Relaxed structures from a DFT study of SiHCl2 adsorbed on Si-terminated PtSi(011) (axes b < a < c) precovered with 3.8 CH3 per nm²

They can include metastable forms and reference structures, such as a clean host or a free molecule. Learned potentials proposed many of the starting structures, and made any amorphous part.

A slab (C6Cl2H19Pt48Si49), relaxed in rev-vdW-DF2 with the first 48 atoms held:
124
Lattice="13.2958 0 0 -5.9615 11.8844 0 0 0 25" pbc="T T F"
Si 6.135 1.099 6
Si 12.101 1.52 6
Si 1.321 4.07 6
Si 7.286 4.491 6
Si -3.494 7.041 6
Si 2.472 7.462 6
Si 4.988 10.012 6
Si -2.342 10.433 6
Pt 3.877 0.831 6.859
Pt 8.06 2.352 6.859
Pt -0.938 3.802 6.859
Pt 3.245 5.323 6.859
Pt 7.544 6.773 6.859
Pt -1.569 8.294 6.859
Pt 2.729 9.744 6.859
Pt 6.912 11.265 6.859
Pt 10.164 0.376 7.21
Pt 1.167 1.826 7.21
Pt 5.35 3.347 7.21
Pt 9.648 4.797 7.21
Pt 0.535 6.318 7.21
Pt 4.834 7.768 7.21
Pt -4.279 9.289 7.21
Pt 0.019 10.739 7.21
Si 7.906 0.108 8.069
Si 10.422 2.658 8.069
Si 3.091 3.079 8.069
Si 5.607 5.629 8.069
Si -1.723 6.051 8.069
Si 0.793 8.601 8.069
Si 6.758 9.022 8.069
Si -4.021 11.572 8.069
Si 4.608 0.151 9.099
Si 7.124 2.701 9.099
Si -0.206 3.122 9.099
Si 2.31 5.672 9.099
Si 8.275 6.093 9.099
Si -2.505 8.643 9.099
Si 3.461 9.065 9.099
Si 5.977 11.615 9.099
Pt 0.567 0.984 9.958
Pt 4.866 2.433 9.958
Pt 9.049 3.955 9.958
Pt 0.051 5.405 9.958
Pt 4.234 6.926 9.958
Pt 8.533 8.376 9.958
Pt -0.58 9.897 9.958
Pt 3.719 11.347 9.958
Pt 6.936 0.476 10.266
Pt 11.179 1.959 10.259
Pt 2.124 3.443 10.281
Pt 6.367 4.927 10.262
Pt -2.691 6.418 10.269
Pt 1.55 7.899 10.264
Pt 5.798 9.382 10.258
Pt -3.264 10.87 10.267
Si 2.849 1.296 11.083
Si 8.935 1.645 11.082
Si -1.966 4.272 11.078
Si 4.125 4.617 11.084
Si 6.518 7.235 11.114
Si -0.69 7.585 11.076
Si 1.698 10.214 11.074
Si 7.796 10.541 11.095
Si -0.454 1.201 12.293
Si 5.502 1.631 12.295
Si 8.027 4.181 12.305
Si 0.689 4.593 12.303
Si 3.209 7.133 12.288
Si 9.171 7.57 12.28
Si -1.594 10.105 12.29
Si 4.333 10.553 12.298
Pt 5.177 8.351 13.02
Pt 10.487 0.973 13.052
Pt 1.532 2.397 13.087
Pt 5.688 3.943 13.057
Pt 10.012 5.365 13.051
Pt 0.867 6.9 13.057
Pt -3.924 9.867 13.09
Pt 0.381 11.307 13.059
Pt 3.568 0.405 13.166
Pt 7.808 1.882 13.159
Pt -1.266 3.377 13.156
Pt 3.003 4.846 13.168
Pt 7.234 6.359 13.218
Pt -1.813 7.816 13.15
Pt 2.39 9.315 13.154
Pt 6.65 10.786 13.161
Si 1.279 0.144 14.084
Si 3.799 2.706 14.141
Si 9.751 3.13 14.13
Si -1.026 5.677 14.134
Si 4.952 6.103 14.125
Si 7.457 8.644 14.128
Si 0.124 9.065 14.133
Si 2.631 11.62 14.133
C 4.197 2.495 15.981
C 9.366 3.346 15.964
C -0.686 5.439 15.981
C 4.592 6.362 15.958
C -0.276 9.277 15.964
C 2.978 11.374 15.976
H 8.422 3.901 16.071
H 3.593 6.807 16.082
H -1.281 9.714 16.071
H 5.186 2.926 16.194
H -0.656 4.372 16.242
H 0.283 5.888 16.243
H 4.003 11.693 16.213
H 4.21 1.433 16.264
H 2.87 10.316 16.256
Si 0.803 0.332 16.373
H 5.343 7.043 16.387
H 0.453 9.949 16.44
H 9.266 2.369 16.458
H 10.166 3.915 16.459
H 4.623 5.405 16.498
H -0.259 8.306 16.48
H 8.231 0.088 16.57
H 3.439 3.015 16.588
H -1.48 5.93 16.566
Cl 12.368 1.423 16.761
H 1.871 1.001 17.166
Cl 7.902 10.338 17.233

A slab (C6Cl2H19Pt48Si49), relaxed in rev-vdW-DF2 with the first 48 atoms held:
124
Lattice="13.2958 0 0 -5.9615 11.8844 0 0 0 25" pbc="T T F"
Si 6.135 1.099 6
Si 12.101 1.52 6
Si 1.321 4.07 6
Si 7.286 4.491 6
Si -3.494 7.041 6
Si 2.472 7.462 6
Si 4.988 10.012 6
Si -2.342 10.433 6
Pt 3.877 0.831 6.859
Pt 8.06 2.352 6.859
Pt -0.938 3.802 6.859
Pt 3.245 5.323 6.859
Pt 7.544 6.773 6.859
Pt -1.569 8.294 6.859
Pt 2.729 9.744 6.859
Pt 6.912 11.265 6.859
Pt 10.164 0.376 7.21
Pt 1.167 1.826 7.21
Pt 5.35 3.347 7.21
Pt 9.648 4.797 7.21
Pt 0.535 6.318 7.21
Pt 4.834 7.768 7.21
Pt -4.279 9.289 7.21
Pt 0.019 10.739 7.21
Si 7.906 0.108 8.069
Si 10.422 2.658 8.069
Si 3.091 3.079 8.069
Si 5.607 5.629 8.069
Si -1.723 6.051 8.069
Si 0.793 8.601 8.069
Si 6.758 9.022 8.069
Si -4.021 11.572 8.069
Si 4.608 0.151 9.099
Si 7.124 2.701 9.099
Si -0.206 3.122 9.099
Si 2.31 5.672 9.099
Si 8.275 6.093 9.099
Si -2.505 8.643 9.099
Si 3.461 9.065 9.099
Si 5.977 11.615 9.099
Pt 0.567 0.984 9.958
Pt 4.866 2.433 9.958
Pt 9.049 3.955 9.958
Pt 0.051 5.405 9.958
Pt 4.234 6.926 9.958
Pt 8.533 8.376 9.958
Pt -0.58 9.897 9.958
Pt 3.719 11.347 9.958
Pt 6.937 0.469 10.263
Pt 11.174 1.962 10.259
Pt 2.127 3.445 10.267
Pt 6.369 4.928 10.264
Pt -2.689 6.414 10.268
Pt 1.553 7.9 10.271
Pt 5.793 9.382 10.264
Pt -3.257 10.869 10.265
Si 2.852 1.296 11.08
Si 8.929 1.646 11.11
Si -1.984 4.269 11.093
Si 4.126 4.616 11.081
Si 6.517 7.238 11.078
Si -0.69 7.584 11.081
Si 1.704 10.21 11.089
Si 7.798 10.552 11.075
Si -0.413 1.177 12.292
Si 5.521 1.62 12.299
Si 8.048 4.167 12.282
Si 0.702 4.592 12.296
Si 3.225 7.13 12.306
Si 9.18 7.559 12.301
Si -1.585 10.101 12.295
Si 4.372 10.513 12.283
Pt 10.54 0.942 13.005
Pt 5.692 3.928 13.042
Pt 1.549 2.386 13.064
Pt 10.022 5.368 13.098
Pt 0.881 6.902 13.07
Pt 5.21 8.317 13.061
Pt -3.93 9.864 13.062
Pt 0.39 11.307 13.059
Pt 3.564 0.395 13.157
Pt 7.823 1.895 13.217
Pt -1.248 3.358 13.151
Pt 3.011 4.838 13.163
Pt 7.233 6.337 13.151
Pt -1.805 7.817 13.164
Pt 2.417 9.312 13.18
Pt 6.685 10.766 13.153
Si 1.294 0.137 14.134
Si 3.809 2.692 14.131
Si 9.772 3.103 14.125
Si -1.007 5.668 14.128
Si 4.965 6.079 14.135
Si 7.471 8.631 14.138
Si 0.145 9.057 14.141
Si 2.67 11.628 14.08
C 0.875 0.357 15.959
C 4.162 2.444 15.976
C -0.672 5.361 15.958
C 4.606 6.243 15.977
C 7.79 8.412 15.99
C -0.226 9.264 15.986
H -0.126 0.806 16.056
H 0.202 4.701 16.068
H 3.608 6.679 16.131
H 5.218 2.669 16.185
H -0.559 10.293 16.185
H 3.963 1.405 16.275
H 7.813 7.347 16.262
H -1.016 8.572 16.309
H 8.76 8.858 16.256
H 1.607 1.021 16.442
H -1.545 4.875 16.421
Si 3.068 11.469 16.389
H 4.643 5.253 16.454
H -0.464 6.307 16.478
H 5.351 6.896 16.455
H -5.088 11.272 16.476
H 3.525 3.114 16.574
H 6.994 8.914 16.561
H 0.686 9.064 16.571
Cl 3.975 9.665 16.893
Cl 10.255 1.106 17.095
H 1.824 11.537 17.209

A slab (C6Cl2H19Pt48Si49), relaxed in rev-vdW-DF2 with the first 48 atoms held:
124
Lattice="13.2958 0 0 -5.9615 11.8844 0 0 0 25" pbc="T T F"
Si 6.135 1.099 6
Si 12.101 1.52 6
Si 1.321 4.07 6
Si 7.286 4.491 6
Si -3.494 7.041 6
Si 2.472 7.462 6
Si 4.988 10.012 6
Si -2.342 10.433 6
Pt 3.877 0.831 6.859
Pt 8.06 2.352 6.859
Pt -0.938 3.802 6.859
Pt 3.245 5.323 6.859
Pt 7.544 6.773 6.859
Pt -1.569 8.294 6.859
Pt 2.729 9.744 6.859
Pt 6.912 11.265 6.859
Pt 10.164 0.376 7.21
Pt 1.167 1.826 7.21
Pt 5.35 3.347 7.21
Pt 9.648 4.797 7.21
Pt 0.535 6.318 7.21
Pt 4.834 7.768 7.21
Pt -4.279 9.289 7.21
Pt 0.019 10.739 7.21
Si 7.906 0.108 8.069
Si 10.422 2.658 8.069
Si 3.091 3.079 8.069
Si 5.607 5.629 8.069
Si -1.723 6.051 8.069
Si 0.793 8.601 8.069
Si 6.758 9.022 8.069
Si -4.021 11.572 8.069
Si 4.608 0.151 9.099
Si 7.124 2.701 9.099
Si -0.206 3.122 9.099
Si 2.31 5.672 9.099
Si 8.275 6.093 9.099
Si -2.505 8.643 9.099
Si 3.461 9.065 9.099
Si 5.977 11.615 9.099
Pt 0.567 0.984 9.958
Pt 4.866 2.433 9.958
Pt 9.049 3.955 9.958
Pt 0.051 5.405 9.958
Pt 4.234 6.926 9.958
Pt 8.533 8.376 9.958
Pt -0.58 9.897 9.958
Pt 3.719 11.347 9.958
Pt 6.941 0.472 10.259
Pt 11.184 1.958 10.269
Pt 2.124 3.441 10.267
Pt 6.366 4.928 10.281
Pt -2.69 6.413 10.264
Pt 1.556 7.899 10.266
Pt 5.79 9.386 10.262
Pt -3.269 10.874 10.258
Si 2.833 1.295 11.095
Si 8.941 1.643 11.078
Si -1.966 4.27 11.076
Si 4.122 4.613 11.083
Si 6.518 7.243 11.084
Si -0.687 7.583 11.074
Si 1.705 10.21 11.082
Si 7.786 10.556 11.114
Si -0.439 1.193 12.281
Si 5.518 1.618 12.293
Si 8.037 4.16 12.303
Si 0.692 4.591 12.29
Si 3.232 7.135 12.295
Si 9.178 7.551 12.288
Si -1.564 10.09 12.298
Si 4.379 10.535 12.304
Pt -3.912 9.857 13.02
Pt 10.509 0.956 13.052
Pt 1.525 2.402 13.09
Pt 5.697 3.929 13.086
Pt 10.02 5.354 13.058
Pt 0.881 6.896 13.058
Pt 5.215 8.338 13.057
Pt 0.408 11.295 13.052
Pt 3.566 0.381 13.161
Pt 7.828 1.868 13.156
Pt -1.256 3.37 13.15
Pt 3.004 4.856 13.166
Pt 7.227 6.342 13.168
Pt -1.8 7.798 13.155
Pt 2.422 9.308 13.159
Pt 6.682 10.802 13.218
Si 1.289 0.142 14.128
Si 3.796 2.693 14.084
Si 9.775 3.114 14.134
Si -1.007 5.661 14.133
Si 4.957 6.095 14.142
Si 7.476 8.648 14.125
Si 0.153 9.047 14.133
Si 2.667 11.605 14.131
C 9.41 3.31 15.981
C -0.634 5.397 15.963
C 4.591 6.355 15.981
C 7.87 8.442 15.958
C -0.217 9.245 15.978
C 3.031 11.356 15.964
H 0.22 4.71 16.067
H 8.716 7.75 16.082
H 3.957 10.772 16.072
H 8.428 2.885 16.236
H 9.406 4.376 16.25
H 4.546 7.432 16.197
H -0.362 10.308 16.222
H 3.629 5.903 16.261
H -1.13 8.698 16.254
Si 4.177 2.354 16.373
H -0.379 6.353 16.444
H 8.141 9.418 16.387
H 9.128 0.443 16.462
H -1.501 4.958 16.477
H 7 8.04 16.498
H 2.208 10.817 16.455
H 10.187 2.795 16.567
H 5.387 5.898 16.588
H 0.626 8.853 16.568
Cl 5.928 1.298 16.764
Cl 2.603 1.303 17.234
H 4.295 3.61 17.164

A slab (C6Cl2H19Pt48Si49), relaxed in rev-vdW-DF2 with the first 48 atoms held:
124
Lattice="13.2958 0 0 -5.9615 11.8844 0 0 0 25" pbc="T T F"
Si 6.135 1.099 6
Si 12.101 1.52 6
Si 1.321 4.07 6
Si 7.286 4.491 6
Si -3.494 7.041 6
Si 2.472 7.462 6
Si 4.988 10.012 6
Si -2.342 10.433 6
Pt 3.877 0.831 6.859
Pt 8.06 2.352 6.859
Pt -0.938 3.802 6.859
Pt 3.245 5.323 6.859
Pt 7.544 6.773 6.859
Pt -1.569 8.294 6.859
Pt 2.729 9.744 6.859
Pt 6.912 11.265 6.859
Pt 10.164 0.376 7.21
Pt 1.167 1.826 7.21
Pt 5.35 3.347 7.21
Pt 9.648 4.797 7.21
Pt 0.535 6.318 7.21
Pt 4.834 7.768 7.21
Pt -4.279 9.289 7.21
Pt 0.019 10.739 7.21
Si 7.906 0.108 8.069
Si 10.422 2.658 8.069
Si 3.091 3.079 8.069
Si 5.607 5.629 8.069
Si -1.723 6.051 8.069
Si 0.793 8.601 8.069
Si 6.758 9.022 8.069
Si -4.021 11.572 8.069
Si 4.608 0.151 9.099
Si 7.124 2.701 9.099
Si -0.206 3.122 9.099
Si 2.31 5.672 9.099
Si 8.275 6.093 9.099
Si -2.505 8.643 9.099
Si 3.461 9.065 9.099
Si 5.977 11.615 9.099
Pt 0.567 0.984 9.958
Pt 4.866 2.433 9.958
Pt 9.049 3.955 9.958
Pt 0.051 5.405 9.958
Pt 4.234 6.926 9.958
Pt 8.533 8.376 9.958
Pt -0.58 9.897 9.958
Pt 3.719 11.347 9.958
Pt 6.94 0.474 10.267
Pt 11.183 1.958 10.269
Pt 2.125 3.441 10.261
Pt 6.37 4.927 10.264
Pt -2.691 6.415 10.267
Pt 1.547 7.904 10.255
Pt 5.792 9.383 10.262
Pt -3.261 10.871 10.271
Si 2.852 1.297 11.078
Si 8.939 1.643 11.08
Si -1.966 4.271 11.086
Si 4.128 4.61 11.072
Si 6.522 7.236 11.086
Si -0.694 7.585 11.116
Si 1.68 10.211 11.094
Si 7.791 10.557 11.078
Si -0.444 1.191 12.298
Si 5.514 1.617 12.299
Si 8.049 4.161 12.303
Si 0.696 4.579 12.287
Si 3.244 7.118 12.291
Si 9.197 7.561 12.303
Si -1.575 10.1 12.288
Si 4.364 10.532 12.289
Pt 1.544 2.382 13.047
Pt 0.901 6.884 13.013
Pt 10.504 0.953 13.059
Pt 5.7 3.927 13.059
Pt 3.016 4.826 13.15
Pt 10.026 5.361 13.074
Pt 5.203 8.329 13.055
Pt -3.925 9.875 13.053
Pt 0.393 11.308 13.097
Pt 3.568 0.395 13.151
Pt 7.824 1.872 13.163
Pt -1.254 3.369 13.165
Pt 7.234 6.338 13.172
Pt -1.8 7.824 13.219
Pt 2.413 9.298 13.15
Pt 6.675 10.79 13.158
Si 1.296 0.151 14.132
Si 3.807 2.687 14.128
Si 9.779 3.11 14.139
Si -1.001 5.674 14.131
Si 4.963 6.078 14.137
Si 7.474 8.641 14.086
Si 0.14 9.048 14.148
Si 2.655 11.607 14.13
C 0.925 0.388 15.972
C 4.174 2.43 15.961
C 9.437 3.258 15.989
C -0.582 5.478 15.959
C 4.571 6.282 15.972
C 2.969 11.299 15.963
H 5.165 1.962 16.069
H 0.265 4.785 16.074
H 3.489 6.182 16.146
H 3.931 10.782 16.101
H 13.177 0.131 16.196
H 8.356 3.248 16.191
H 1.094 1.438 16.251
H 4.891 7.274 16.322
H 3.425 1.771 16.423
H 9.852 4.197 16.379
H -0.304 6.458 16.375
Si 8.031 8.455 16.363
H 2.165 10.67 16.373
H 8.954 0.366 16.513
H 9.91 2.413 16.513
H 4.176 3.395 16.489
H -1.442 5.084 16.52
H 5.106 5.517 16.555
H -4.379 11.629 16.578
H -4.01 9.153 16.758
Cl 8.235 6.489 17.003
Cl 6.506 9.315 17.502
